{"formula": "(11-20)-oriented CuPtNb surface", "sg": "#187", "case": "slab thickness = 8.6 Å", "xc": "HSE06", "electron work function [eV]": 4.7}
{"formula": "(101)-oriented PdTiZr surface", "sg": "#123", "case": "slab thickness = 12.2 Å", "xc": "rev-vdW-DF2", "electron work function [eV]": 3.4}